DFT results

stannous oxide (space group Pbcm) was studied in r2SCAN+rVV10, where its elastic constant C44 equals 52.1 GPa, its elastic constant C55 equals 21.4 GPa and its elastic constant C66 equals 1.1 GPa.